When the (0001) surface of Ga3AlO6 (space group R-3) (ending in Ga over 3 O and Al, from the bulk band edges) is calculated with HSE06, the electron affinity is 2.31 eV.
We ran r2SCAN+rVV10 on the (100) surface of In4Se3 (space group Pnnm) (ending in InSe2 over InSe, from the bulk band edges) and found that its electron affinity is 5.01 eV.
We ran r2SCAN on SrCu2SiS4(100) (space group #121) (2 S termination above SrCu2Si, from the bulk band edges) and found that its electron affinity is 3.21 eV.
When Ca2Sb2S5(10-1) (space group #14) (Ca termination above S, from the bulk band edges) is calculated with HSE06, the electron affinity is 2.48 eV.
When the (001) surface of LiGaAs2O7 (space group C2) (ending in half a plane of LiGa over O, from the bulk band edges) is calculated with HSE06, the electron affinity is 4.73 eV.
When indium(II) sulfide(0001) (space group #160) (S termination above In, from the bulk band edges) is calculated with r2SCAN+rVV10, the electron affinity is 4.80 eV.
When CsNb(PO4)2(101) (space group #12) (O termination above O and 2 O, from the bulk band edges) is calculated with HSE06, the electron affinity is 4.52 eV.
We ran r2SCAN+rVV10 on the (100) surface of C9H11ClCuN6 (space group Pmn21) (ending in CuC3N2H3Cl over H, from the bulk band edges) and found that its electron affinity is 4.51 eV.
We ran HSE06 on YRuO3(001) (space group #62) (2 O termination above O, from the bulk band edges) and found that its electron affinity is 3.37 eV.
When Ca2GeB2O7(101) (space group #113) (O (out of BO3) termination above Ca, BO2 (out of BO3) and GeO, from the bulk band edges) is calculated with HSE06, the electron affinity is 1.15 eV.
We ran HSE06 on the (101) surface of Li5La5Si4N12 (space group P-4b2) (ending in Li over La, N, LiSi (out of LiLaSiN2) and N, from the bulk band edges) and found that its electron affinity is 0.64 eV.
We ran HSE06 on Bi3SbSe3(10-1) (space group #11) (Bi termination above Sb, from the bulk band edges) and found that its electron affinity is 4.28 eV.
We ran r2SCAN on LiSrP(10-11) (space group #194) (a half-occupied layer of Sr termination above Li, from the bulk band edges) and found that its electron affinity is 0.70 eV.
We ran r2SCAN on β-tellurium(VI) oxide(0001) (a half-occupied layer of O termination above Te, from the bulk band edges) and found that its electron affinity is 7.10 eV.
We ran HSE06 on Ca3As4(130) (space group #43) (2 As termination above 3 Ca, from the bulk band edges) and found that its electron affinity is 3.33 eV.
When SnSbBS4(10-1) (space group #4) (Sn termination above S, from the bulk band edges) is calculated with r2SCAN+rVV10, the electron affinity is 3.71 eV.
When monoclinic CoC2O4·2H2O(20-1) (CoC2O4 termination above 2 H, from the bulk band edges) is calculated with r2SCAN+U+rVV10, the electron affinity is 3.06 eV.
We ran HSE06 on the (100) surface of Ge4SiS6 (space group Cc) (ending in S over Ge, from the bulk band edges) and found that its electron affinity is 3.74 eV.
We ran HSE06 on TaSbO4(010) (space group #52) (a half-occupied layer of Sb termination above O, from the bulk band edges) and found that its electron affinity is 1.76 eV.
When the (011) surface of SrCaYRuO6 (space group Pc) (ending in half a plane of Y over O, from the bulk band edges) is calculated with r2SCAN, the electron affinity is 1.44 eV.
We ran r2SCAN on cubic distrontium silicide(331) (Sr termination above Si, from the bulk band edges) and found that its electron affinity is 2.40 eV.
When ordered Hg0.5Cd0.5Se(101) (space group #122) (a half-occupied layer of Se termination above Hg, Se and Cd, from the bulk band edges) is calculated with HSE06, the electron affinity is 5.56 eV.
We ran r2SCAN on melilite-type Y2Be2GeO7(100) (O termination above Y, from the bulk band edges) and found that its electron affinity is 1.10 eV.
We ran r2SCAN+U on Ca2Mn3O8(100) (space group #12) (Ca termination above 4 O, from the bulk band edges) and found that its electron affinity is 1.09 eV.